First-principles data

| Compound | Symmetry | Functional | Result |
|---|---|---|---|
| LaMnRbS3 | Cmcm, orthorhombic | r²SCAN+rVV10 | E_hull 45 meV/atom; energy of cohesion 4.76 eV/atom; D_calc 3.69 g/cm^3 |
| Cd2LaPd | Cmcm, orthorhombic | r2SCAN meta-GGA | stiffness coefficient c11 99.7 GPa; stiffness coefficient c12 52.5 GPa; stiffness coefficient c13 75.4 GPa; stiffness coefficient c22 130 GPa; stiffness coefficient c23 51.9 GPa; stiffness coefficient c33 90.7 GPa |
| KPaPtTe3 | Cmcm, orthorhombic | r²SCAN+rVV10 shifted to the HSE06 gap | calculated absorption edge offset above E_g 0.23 eV; direct optical absorption onset E_onset at 10 μm⁻¹ 1.68 eV; coefficient of direct absorption for 589 nm light 28 per μm; limiting efficiency of a 0.5-micrometre-thick solar cell based on the direct absorption spectrum 25.4 % |
| GaInSSe | P-3m1, trigonal | r²SCAN+rVV10 shifted to the HSE06 gap | zero-frequency electronic refractive index 2.62; ε_inf 6.88; n(589 nm) 2.85; zero-frequency electronic birefringence Δn(0) 0.044; optical birefringence at 589 nm 0.128; direct optical absorption onset E_onset at 1 μm⁻¹ 1.85 eV |